Calculated properties

- MnVF6 (space group R-3): GGA-PBE volume 14.4 Å³/atom
- VC (space group P63/mmc): r2SCAN meta-GGA magnetic moment 0.00 μB/atom
- ScNiSi2 (space group Pnma): r2SCAN meta-GGA volume 14.3 Å³/atom
- Ni3Fe3Se5S3 (space group Cm): r2SCAN meta-GGA energy above competing phases 16 meV/atom, states at Fermi level 0.33 per eV per atom
- osmium rhenium bromide OsReBr6 (space group P-31m): r2SCAN meta-GGA formation energy -0.24 eV/atom
- terbium gold oxide Tb3AuO6 (space group P-1): r2SCAN meta-GGA (remark: 4f moments left out) magnetic moment 0.00 μB/atom
- cesium bromide CsBr3 (space group I4/mcm): HSE06 hybrid DFT calculated least direct gap 3.08 eV
- Sr4Fe2Ga2O11 (space group Cmmm): r²SCAN+U magnetic moment 0.00 μB/atom